DFT results

crystal	symmetry	case	method	mean dopant-site bond length (CN = 13) [Å]
CrNbP	Pnma, No. 62	Zr dopant on a Nb site, 12.5% Zr doping	PBE	2.863